Computed values

When Hf2VN3 [Immm, No. 71] is calculated with r2SCAN, the net moment is 0.36 μB/atom.
When EuVNiAs2 [I-4m2, No. 119] is calculated with HSE06, the net moment is 1.66 μB/atom.